First-principles data

Q: What does HSE03 give for FeZnO2 (space group P4mm)?
A: The magnetization M is 1.0 μB/atom.

Q: What does PBE give for cubic copper aluminum chromium sulfide (CuAlCr4S8) (space group F-43m) ((001)-plane biaxial strain: -0.75%)?
A: The magnetization M is 0.9 μB/atom.

Task: estimate the rSCAN result for orthorhombic hafnium zirconium chromium nitride (HfZrCr3N5) (space group Imm2) (lattice parameters set to HfZrTi3N5 values).
Answer: magnetization M 0.9 μB/atom

Task: estimate the PBEsol result for tetragonal manganese sulfide (MnS) (space group I-4m2) ((001)-plane biaxial strain: -2%).
Answer: magnetization M 0.0 μB/atom

Task: estimate the r2SCAN result for rhombohedral C2NiO6Sn (space group R-3).
Answer: magnetization M 0.2 μB/atom

Task: estimate the r2SCAN result for orthorhombic palladium vanadium silicide (Pd4VSi) (space group Pmmn) (remark: not the ground state).
Answer: magnetization M 0.3 μB/atom

Task: estimate the LDA result for cubic intermetallic Ag2NiSn (space group F-43m) (lattice parameters set to Cu2NiSn values).
Answer: magnetization M 0.0 μB/atom

Task: estimate the LDA result for orthorhombic GeNdSi (space group Imma) ((001)-plane biaxial strain: -1.5%).
Answer: magnetization M 1.2 μB/atom

Q: What does PBE+U give for orthorhombic europium iridium carbide (EuIr2C2) (space group Fddd)?
A: The magnetization M is 1.4 μB/atom.

Q: What does PBE give for tetragonal C2CrHf3N2 (space group P4mm) ((001)-plane biaxial strain: +1%)?
A: The magnetization M is 0.4 μB/atom.

Q: What does LDA (VWN) give for Ag3Mo (space group Fm-3m) (remark: not the ground state)?
A: The magnetization M is 0.1 μB/atom.

Task: estimate the LDA result for tetragonal ordered MnS0.5Se0.5 (space group P4mm).
Answer: magnetization M 0.6 μB/atom

Task: estimate the r2SCAN result for Na2Fe2C2O7 (space group P-31c).
Answer: magnetization M 0.6 μB/atom

Q: What does r2SCAN give for monoclinic intermetallic FeCo2Pt (space group Cm) (uniaxial strain ε = +1.5% along [001])?
A: The magnetization M is 1.8 μB/atom.

Q: What does PBE give for tetragonal strontium cobalt arsenide (Sr2Co6As5) (space group I4/mmm)?
A: The magnetization M is 0.0 μB/atom.

Task: estimate the PBE result for hexagonal intermetallic CoCu3 (space group P-6m2).
Answer: magnetization M 0.4 μB/atom

Q: What does WC give for tetragonal intermetallic RuNiCoAl2 (space group I4mm)?
A: The magnetization M is 0.5 μB/atom.

Q: What does PBE give for YFe2Al3 (space group P6/mmm)?
A: The magnetization M is 0.5 μB/atom.

Task: estimate the r2SCAN result for triclinic Ag3I6MnO18 (space group P-1).
Answer: magnetization M 0.1 μB/atom

Q: What does r2SCAN give for tetragonal potassium vanadium oxide (K2V5O13) (space group I4mm)?
A: The magnetization M is 0.1 μB/atom.

Q: What does PBE give for MgCo2 (space group P63/mmc) (spins ferromagnetic)?
A: The magnetization M is 0.7 μB/atom.

Task: estimate the PBE result for orthorhombic rubidium manganese phosphide (Rb7MnP4) (space group Pmn2_1).
Answer: magnetization M 0.2 μB/atom

Q: What does PBEsol give for CrBiMoSb3 (space group Pm) (-2.4% uniaxial strain along [100])?
A: The magnetization M is 0.5 μB/atom.

Q: What does PBEsol give for hexagonal iron tantalum sulfide (FeTaS4) (space group P-6m2)?
A: The magnetization M is 0.2 μB/atom.

Q: What does PW91 give for orthorhombic intermetallic Fe2PtNi (space group Pmm2)?
A: The magnetization M is 1.6 μB/atom.

Q: What does PBE give for CrFePt2 (space group Pmmm)?
A: The magnetization M is 0.0 μB/atom.

Task: estimate the HSEsol result for orthorhombic copper fluoride (CuF2) (space group Pbca) (uniaxial strain ε = -1% along [100]).
Answer: magnetization M 0.0 μB/atom

Q: What does r2SCAN give for orthorhombic barium copper chromium oxide (Ba4CuCrO6) (space group Cmcm)?
A: The magnetization M is 0.0 μB/atom.

Task: estimate the PBEsol result for cubic intermetallic CaHoPd2 (space group Fm-3m) ((001)-plane biaxial strain: -1.5%) (remark: not the ground state).
Answer: magnetization M 0.9 μB/atom

Q: What does SCAN give for rhombohedral intermetallic CoRu (space group R-3m) (remark: not the ground state; doubtful)?
A: The magnetization M is 1.1 μB/atom.

Task: estimate the PBE result for MnFe2Ni3 (space group P4/mmm) (+0.5% biaxial strain in the (001) plane).
Answer: magnetization M 1.5 μB/atom

Q: What does PBE+U give for rhombohedral lead iron niobium oxide (Pb2FeNb6O18) (space group R3)?
A: The magnetization M is 0.1 μB/atom.